| Compound | Space group | Method | Remark | Average Mn-site bond length (12 nearest neighbors) [Å] |
|---|---|---|---|---|
| MnPdCo₄ | Cm, no. 8 | PBEsol | doubtful | 2.488 |
| Mn₄Pt₃Co | C2/m, no. 12 | r2SCAN | not the ground state | 2.745 |